DFT results

Crystal  System  Functional  Remark  Stable charge with the Fermi level at the VBM of bixbyite In2O3 [e]  Stable charge with the Fermi level at the CBM of bixbyite In2O3 [e]
near-interfacial (V_O + 2 H) defect in the a-Al₂O₃/bixbyite In₂O₃(001) heterostructure  5.2 Å into the amorphous Al2O3 from interface 1  r2SCAN  one site in one model; shallow levels aren't counted; the passivant doesn't stay bonded at the defect; includes a wider rearrangement of the stack  4  2